According to DFT-HSE06, interstitial O in wurtzite CdSe in P63mc has a d$_{NN}$(O–Se) at q = +1 of 1.73 Å and a d$_{NN}$(O–Se) at q = 0 of 1.79 Å.